DFT results

SrPbBr2Cl2 (space group P-4m2); r²SCAN (remark: doubtful: the cell and its end members may not have kept one structure); energy of mixing from SrPbCl4 and SrPbBr4 in the P4/mmm structure: 9.214 meV/atom